{"formula": "cubic SrF2(110) deposited on rhombohedral RbYS2(10-14), lattice match 2", "xc": "r²SCAN+rVV10 with HSE06 band edges", "valence offset (film less substrate) [eV]": -4.71, "conduction offset (film less substrate) [eV]": 1.14}